First-principles data

isolated Ti adatom at the A step of stepped Ir(111) (square microfacet) | RPBE (remark: the same calculation in r2SCAN+rVV10 missed its lab check on metal adatoms) | E_ads(step foot) relative to the gas-phase atom (negative = exothermic) -7.232 eV
polar o-ZrO2 with 12.5% of the cations replaced by Sc and 3.12% of the O sites left vacant as compensation, film orientation (001), biaxial strain 0%, alloy model: one Zr28Sc4O62 SQS, domain state: single, tensor axes: 1 = long axis, 3 = P direction from the fluorite reference | PBEsol (remark: not checked against measurements) | C11 306 GPa | C22 373 GPa | C33 384 GPa | C23 130 GPa | C13 105 GPa | C12 136 GPa
6-layer WSe2 multilayer with the stacking sequence AbA CaC AbA CaC AbA BcB, stacking written from the bottom layer up, anion sites capitalized | optB86b-vdW (remark: not checked against measurements) | energy of the valence band top measured from the vacuum level above -5.109 eV | energy of the conduction band bottom with the top-side vacuum level set to zero -4.048 eV
isolated Sb adatom at the A step of stepped Zn(0001) (square microfacet) | r²SCAN+rVV10 (remark: not checked against measurements) | E_ads(step foot) relative to the gas-phase atom (negative = exothermic) -3.434 eV
gas-phase dissociative electron capture by [WOCl4(thf)] producing [WOCl4]⁻ and neutral tetrahydrofuran, thf: tetrahydrofuran | ωB97M-V//ωB97X-D3(BJ) (remark: not checked against measurements) | thermochemical threshold at 0 K -2.92 eV
Mo substituting for Cu at the (112)[1-10] symmetric tilt grain boundary in θ-CuAl2, most stable site, one solute atom per 0.83 nm² | r2SCAN | solute-to-nearest-Al distance for the Mo solute 2.54 Å | solute-to-nearest-Cu distance for the Mo solute 2.65 Å | Bader charge of the molybdenum solute -2.18 e | Voronoi volume of the Mo solute 14.6 Å3
Si–N bond cleavage in the silicon nitride cluster model Si(NHSiH3)(NH2)2-NH2 by two HF molecules in aqueous solution, 3 additional explicit water molecules, 1 M preassociated etchant, associative pathway | ωB97M-V/C-PCM//B3LYP-D4 (remark: this method missed its lab check; the change with temperature is unreliable; ωB97M-V's Si-N barriers are far below those from measured etch rates) | log10(k_Eyring/s⁻¹) per bond at 80 °C with 1 mol/L pre-associated etchant 5.6
Ta2Si in I4/mcm, free-standing 1.03 nm thick (100) film, 10 atomic layers, both faces Si-terminated, 300 K, current along [010] | r2SCAN (remark: not checked against measurements) | conductance per unit width in the ballistic limit 3.84 G₀/nm | ballistic conductance per unit cross-sectional area 0.289 ×10¹⁵ S/m² | ratio of ballistic conductance per cross-sectional area to that of the bulk 0.703 | relative conductivity σ/σ_bulk (constant-τ approximation, same τ for both) 0.585
gas-phase ligand-exchange reaction Al(C2H5)2F + Zn(C2H5)2 → Al(C2H5)3 + Zn(C2H5)F | ωB97X-D3(BJ) | newly formed Al–C bond distance in product 1 1.96 Å | Mayer's bond order for the new aluminum-carbon bond in the first-listed product 1.03 | Hirshfeld partial charge on the Al atom of the first product 0.57 e | Zn-F distance (new bond, second product) 1.76 Å | Mayer bond order between the newly bonded Zn and F atoms in the second product 0.79 | Hirshfeld charge of the zinc atom in the second product 0.56 e
wurtzite AlN in P6_3mc, no. 186, substitutional Ti impurity at the Al site neighboring a substitutional Y impurity at the Al site, charge -1, spin 1, about Cs symmetry, nucleus: Al with 4 N at 1.84 to 1.90 Å, 3.15 Å from the atom with the most spin, mean of 2 alike | DD-PBE0 on HSE06 geometries (remark: the isotropic part lacks core polarization) | isotropic ²⁷Al HFCC 5.99 MHz | ²⁷Al anisotropic hyperfine constant b (A∥ = a + 2b) 0.61 MHz
MgZn7Se8 in F-43m, no. 216, substitutional C impurity at the Se site, ordered alloy, 16e site, 3 Zn + 1 Mg neighbours at a mean 2.47 Å | r²SCAN with HSE06 band edges (remark: such peaks were too low in GaN) | vertical emission energy for radiative hole capture by the -2 state 1.45 eV
ZrSiO4 in I4_1/amd, no. 141, substitutional Al impurity at the Si site, charge +1, spin 1, about C2 symmetry, nucleus: O with 1 Si at 1.63 Å and 2 Zr at 2.12 to 2.34 Å, 2.79 Å from the atom with the most spin, mean of 2 alike | PBEsol on HSE06 geometries (remark: a lower, rearranged state exists; not a gapped ground state in this method) | isotropic hyperfine parameter a for ¹⁷O -1.29 MHz | axial component of the ¹⁷O hyperfine tensor, (A∥ − A_iso)/2 -2.16 MHz | C_Q(¹⁷O) 2.28 MHz | spin density integrated over the atom's Voronoi cell 0.037 electrons
bare Cu(111), Cl atom (bonded to 3 Cu of the surface) of the adsorbed product of the step BCl3 → BCl2* + Cl*, coverage 1.14 per nm² | RPBE ΔSCF on r²SCAN+rVV10 geometries (remark: not checked against measurements; the product may have lower forms) | Cl 2p3/2 binding energy shift relative to Cl bonded to B in gas-phase BCl3 (work function of the adsorbate-free surface added) -3.75 eV
solid Sr(C13H22N)2 (C13H22N has SMILES Cc1c(C)c(CCN(C)C)[c-](C)c1C), hypothetical molecular crystal built by substitution into the Ba analogue's structure, R-3c, 6 f.u. per primitive cell | rev-vdW-DF2 | mean Sr-C bond length 2.834 Å | mean Sr-N bond length 2.772 Å | shortest C···H contact between neighbouring molecules 2.74 Å | closest intermolecular C···C contact 3.39 Å | closest intermolecular H···H contact 2.29 Å
reaction SiH3N(CH3)2* → N(CH3)2* + SiH3* on Si-terminated PtSi(011) (axes b < a < c) precovered with 3.8 PF3 per nm², 1.58 nm² of surface per periodic cell | optB88-vdW//rev-vdW-DF2 (remark: the same calculation in rev-vdW-DF2 missed its lab check on clean surfaces' barriers; the layer rearranges into a lower form than its reference; the barrier may be far too high, as the path may not begin at the reactant's lowest pose; counts from the reactant's rearranged layer; the top may be too high, as its layer is in a higher form than the reactant's) | activation energy from the adsorbed reactant 1.17 eV
gas-phase ion-pair formation e⁻ + Sn(NHMe)(NEtMe) → Sn(NHMe)⁻ + NEtMe⁺ (rearranged) + e⁻ | CCSD(T)//ωB97X-D3(BJ) (remark: not checked against measurements) | thermochemical threshold at 0 K 7.35 eV
clean, unpassivated diamond(100) (2 × 1) with non-buckled dimers, etch step CF4(g) → CF3 (on 1 C) + F (on 1 C) (CF4 breaking its C-F bond), computational cell spanning 1.01 nm² in the surface plane | r²SCAN+rVV10 (remark: r2SCAN+rVV10's magnetism here may be an artefact; charges from the smooth valence density) | total QTAIM charge of the gas-derived atoms at the transition state -0.28 e
rutile GeO2 in P4_2/mnm, no. 136, substitutional Si impurity at the Ge site neighboring a Ge vacancy, charge -3, spin 1/2, about C1 symmetry, nucleus: Ge with 6 O at 1.77 to 1.95 Å, 3.55 Å from the atom with the most spin | PBEsol on HSE06 geometries | C_Q(⁷³Ge) 43.7 MHz | spin density integrated over the atom's Voronoi cell 0.000 electrons
C-type Y2O3, substitutional Al impurity at the Y site neighboring an Y vacancy, ground-state structure at each charge state q | r2SCAN (remark: not checked against measurements) | relaxation volume in charge state -3 with the Fermi level at the valence band maximum 4.4 Å3 | trace of the relaxation volume tensor for q = -3, E_F at the CBM -8.7 Å3 | minimum dE_f/dε over defect orientations for biaxial tensile strain in the (001) plane, q = -3, E_F at the VBM -122 meV/% | biaxial strain coefficient of the defect formation energy ((001) plane, tensile positive), highest value over all orientations, charge state -3, Fermi energy at the valence-band edge 20 meV/% | strain derivative of the defect formation energy for uniaxial stress along [110] (tensile strain positive), charge state -3, E_F at the VBM, minimum over defect orientations -129 meV/% | max. dE_f/dε over orientations (uniaxial stress ∥ [110], tensile ε > 0, q = -3, E_F = E_VBM) 92 meV/%
amorphous InGaZnO_x (In/Ga/Zn molar ratio 1/2/1), O atom (bonded to 2 In and 1 Ga at 1.84 to 2.13 Å), pristine, quenched model 6 | r2SCAN (remark: such values missed their lab check; a learned potential made the glass) | ¹⁷O NMR quadrupolar coupling parameter C_Q 5.89 MHz | asymmetry parameter η of the electric field gradient tensor 0.24
clean (111) surface of rhodium, C atom (in CH3; bonded to 3 H, and to 3 Rh of the surface) of the adsorbed product of the step Pt(MeCp)Me3 → Pt(MeCp)Me2* + Me*, surface coverage 1.01 nm⁻² | r²SCAN on r²SCAN+rVV10 geometries (remark: the product may have lower forms) | ground-state Bader charge of C -0.40 e | Bader charge on C in the core-hole state, including the charge of the hole -1.16 e | core-hole-induced increase in the adsorbate's Bader electron count (overestimates CT) 0.83
hydroxylated monoclinic HfO2(-111), with 2.3 terminal OH and 2.3 bridging OH per nm², C atom (in C12H30N4W; bonded to 3 H and N; C-N 1.48 Å) of reacted W(NtBu)2(NMe2)2 (turned into C12H31N4OW (with OH from the slab, on Hf and O)), coverage 0.57 per nm² | r²SCAN+rVV10 (remark: other products may be lower) | length of the shortest carbon–hydrogen bond 1.08 Å | d_max(C–H) 1.10 Å | height z (z = 0 at the top heavy atom of the adsorbate-free surface) 1.1 Å
Si(OEt)4 adsorbed on hydroxylated β-Ga2O3(010), with 5.8 terminal OH and 5.8 bridging OH per nm², undissociated, 0.73 molecules/nm² | r²SCAN+rVV10 | shortest O-Ga bond length between adsorbate and surface 2.57 Å | shortest H···O hydrogen-bond distance (surface O-H donor) 1.98 Å | largest change in d(C–O) from the free to the adsorbed molecule 0.034 Å | largest change in d(Si–O) from the free to the adsorbed molecule 0.025 Å
N dangling bond (backed by two Si) near the interface of Si3N4 on the polar faces of Al0.25Ga0.75N, 2.7 Å into the amorphous Si3N4 from interface 1, the metal face, (0001), of Al0.25Ga0.75N against Si3N4, total charge +1, reaction: among the atoms of N-H + H on an anion, a step that breaks Al-H, N-H and N-H and forms H-H and N-H | HISS (remark: one path at one site in one model; a more direct path may be much lower; not checked against measurements) | E_saddle w.r.t. isolated dangling bond (q = 0) + H2(g) + hole at the Al0.25Ga0.75N VB edge -2.15 eV